HSE06 on r²SCAN geometries predicts that an O atom (bonded to 2 In, 1 Ga and 1 Zn; 2.94 Å from the defect) at an O vacancy holding one H (charge -1; as H on metal; the missing O was bonded to 2 In, 1 Ga and 1 Zn; nearest metals In at 2.1 Å, Ga at 2.1 Å, Zn at 2.2 Å, In at 2.3 Å and Zn at 3.3 Å) in amorphous InGaZnO4 (remark: such values missed their lab check; a learned potential made the glass; it may ionize in a larger cell; metals trap two of the electrons, and in HSE06 such forms are almost never as stable as charge +1) has a C_Q(¹⁷O) of 2.25 MHz.